Computed values

compound & space group & system & functional & result \\
\hline
9R-BaRuO3 & R-3m & La substituting for Ba (site 2 of 2), 1 in 6 & DFT-PBEsol & energy of substitution -1.00 eV \\
Nb2W2Se7Te & P1 & As substituting for Se (site 3 of 7), 1 in 14 & optB88-vdW & DOS within ~0.4 eV of E$_F$ 0.527 states/eV per atom \\
SnGe2 & Cmcm & (001) surface, 3.4 Å film, hydrogen-capped & hybrid DFT (HSE06) & electron affinity 3.91 eV \\
Sn$_4$AgPd & P4/mmm & In$_{Sn}$ defect, 1 in 16 & DFT (r2SCAN) & a-axis length 4.647 angstrom; lattice parameter c 6.655 angstrom; average nearest-neighbor distance at the 10-coordinate dopant site 3.109 angstrom; volumetric strain based on volume per atom -0.553 % \\